DFT results

Sb migration by the interstitial mechanism in AlAs (zinc-blende, charge +1) was studied in r2SCAN, where its migration energy E_m for 3D transport equals 0.94 eV. Within HSE06, Ge_i diffusion in zinc-blende BN in F-43m, No. 216 (net charge 0) is found to have a migration barrier for 3D percolation of 6.10 eV. Within HSE06, Si_i diffusion in anatase TiO2 in I4_1/amd, No. 141 (net charge +4) is found to have a migration barrier for 3D percolation of 1.79 eV. Mg_i diffusion in bixbyite Y2O3 (doubly positive) was studied in HSE06 (remark: this method missed its lab check), where its migration energy E_m for 3D transport equals 1.10 eV. Within RPA+ on r²SCAN's orbitals, Zn_i diffusion in orthorhombic YF3 (doubly positive) (remark: this method missed its lab check) is found to have a barrier height for migration in the [0 1 0] direction of 1.51 eV. F migration by the interstitial mechanism in BeO (wurtzite, charge -1) was studied in RPA+ on r²SCAN's orbitals (remark: this method missed its lab check), where its barrier height for (0 0 1) in-plane migration equals 0.59 eV. Ca-vacancy-assisted migration of Ca-site Sn in fluorite-type CaF2 in Fm-3m, No. 225 (net charge 0) was studied in HSE06, where its migration barrier for 3D percolation equals 1.68 eV and its highest solute-jump saddle-point energy E_sp equals 1.31 eV. Within RPA+ on HSE06's orbitals, S migration by the vacancy mechanism in AlN (wurtzite, on N's site, paired with a vacancy of N, charge +2) (remark: The guest and the vacancy have formal charges of one sign, so they may repel, and be kept together only by the definition; The program warned of gap_may_close; this method missed its lab check) is found to have a barrier height for (0 0 1) in-plane migration of 4.84 eV. Within r2SCAN, Co_i diffusion in wurtzite GaN in P6_3mc, No. 186 (singly positive, unpaired electrons: 2) is found to have a migration energy for two-dimensional diffusion in the (0 0 1) plane of 1.07 eV and an upper bound on the 3D migration barrier of 1.56 eV. Within r2SCAN, Sn_i diffusion in monoclinic ZrO2 (net charge +4) (remark: this method missed its lab check) is found to have a barrier height for migration in the [1 0 1] direction of 2.27 eV. Ti-vacancy-assisted migration of Ti-site Ru in hcp Ti in P6_3/mmc, No. 194 was studied in r2SCAN, where its migration barrier for 3D percolation equals 0.73 eV, its highest solute-jump saddle-point energy E_sp equals 0.73 eV, its diffusivity activation energy E_A equals 2.80 eV, its energy required to form a vacancy equals 2.34 eV and its binding energy of the solute-vacancy pair (positive when bound) equals 0.27 eV. Within HSE06, O-vacancy-assisted migration of O-site N in rhombohedral LiTaO3 in R3c, No. 161 (singly positive) is found to have a migration energy for two-dimensional diffusion in the (0 0 1) plane of 1.86 eV and a highest solute-jump saddle-point energy E_sp of 1.86 eV. As_i diffusion in β-Ga2O3 (net charge +5) was studied in RPA+ on HSE06's orbitals (remark: r2SCAN's barrier changed by +0.31 eV from the smaller supercell to the larger, so it may not be converged in the cell's size; In r2SCAN a form with the displaced host atom further from the guest, or the host further rearranged, lies up to 0.4 eV below the lowest compact form; r2SCAN's value in the smaller cell, where this and the later corrections are taken, differs from the larger cell's by 0.31 eV; this method missed its lab check), where its barrier height for migration in the [0 0 1] direction equals 1.39 eV. Ar migration by the interstitial mechanism in HfO2 (polar orthorhombic, charge 0) was studied in HSE06 (remark: r2SCAN's value in the smaller cell, where this and the later corrections are taken, differs from the larger cell's by 0.24 eV; this method missed its lab check), where its barrier height for migration in the [1 0 0] direction equals 1.59 eV. Within r2SCAN, Pt_i diffusion in zinc-blende GaAs (net charge 0) is found to have a migration energy E_m for 3D transport of 0.56 eV. Within r2SCAN, S_i diffusion in β-Si3N4 (doubly negative) (remark: this method missed its lab check) is found to have a barrier height for migration in the [0 0 1] direction of 0.10 eV. Within HSE06, As migration by the interstitial mechanism in Al2O3 in R-3c (corundum, charge -1) is found to have a migration barrier for 3D percolation of 1.23 eV. Within HSE06 on a learned potential's paths, Sr_i diffusion in Sr3SiO in Pnma, No. 62 (ion charge: 2, path: the easiest) is found to have an activation barrier for hopping of 0.17 eV. Within HSE06 on a learned potential's paths, Ag_i diffusion in chalcopyrite AgAlSe2 (ion charge: 1, path: the easiest) is found to have an activation barrier for hopping of 0.03 eV. As_i diffusion in 4H-SiC in P6_3mc, No. 186 (singly positive, unpaired electrons: 2) was studied in r2SCAN (remark: If the spin changes on the way, to 0 unpaired electrons, the barrier in HSE06 could be as low as 3.06 eV), where its migration energy for two-dimensional diffusion in the (0 0 1) plane equals 3.22 eV. Within r²SCAN on a learned potential's paths, Cd_i diffusion in Cd2OS in I-42d, No. 122 (ion charge: 2, path: the easiest) is found to have an activation barrier for hopping of 0.26 eV. Within HSE06 on a learned potential's paths, Ag vacancy (V_Ag) diffusion in Ag2NiScF7 in Imm2, No. 44 (ion charge: 1, path: the easiest) is found to have an activation barrier for hopping of 0.16 eV. Within HSE06, Ga_i diffusion in zinc-blende ZnSe in F-43m, No. 216 (triply positive) is found to have a migration barrier for 3D percolation of 1.97 eV. Na migration by the interstitial mechanism in HfSiO4 in I41/amd (zircon-type, charge +1) was studied in r2SCAN, where its ΔE_m ([0 0 1] direction) equals 0.17 eV and its upper bound on the 3D migration barrier equals 2.04 eV. K vacancy (V_K) diffusion in K2RuONI5 in Pnma, No. 62 (ion charge: 1, path: the easiest) was studied in HSE06 on a learned potential's paths, where its activation barrier for hopping equals 0.55 eV. Al_i diffusion in α-quartz SiO2 in P3_221, No. 154 (triply positive) was studied in r2SCAN, where its ΔE_m ([0 0 1] direction) equals 0.18 eV and its upper bound on the 3D migration barrier equals 1.71 eV. Within r2SCAN, He_i diffusion in bulk 2H-MoS2 (net charge 0) (remark: this method missed its lab check) is found to have a barrier height for (0 0 1) in-plane migration of 0.90 eV. C_i diffusion in zinc-blende GaSb (net charge 0) was studied in RPA+ on r²SCAN's orbitals (remark: r2SCAN's gap at that k-point is only 0.40 eV in one structure, and the RPA is unsure at small gaps), where its migration energy E_m for 3D transport equals 0.39 eV. Within HSE06, P migration by the interstitial mechanism in GeO2 in P3121 (α-quartz, charge -1) (remark: In r2SCAN a form with the displaced host atom further from the guest, or the host further rearranged, lies up to 0.3 eV below the lowest compact form) is found to have a migration barrier for 3D percolation of 2.11 eV. Within r2SCAN, Ti-vacancy-assisted migration of Ti-site Ag in C54 TiSi2 in Fddd, No. 70 is found to have a ΔE_m ([0 1 1] direction) of 4.33 eV, a highest solute-jump saddle-point energy E_sp of 1.32 eV and an upper bound on the 3D migration barrier of 4.34 eV. O vacancy (V_O) diffusion in BaSrTi2O6 in I4mm, No. 107 (ion charge: -2, path: the easiest) was studied in r²SCAN on a learned potential's paths, where its activation barrier for hopping equals 0.48 eV. Within r²SCAN on a learned potential's paths, B vacancy (V_B) diffusion in primitive tetragonal YRh4B4 (path: the easiest) is found to have an activation barrier for hopping of 1.64 eV.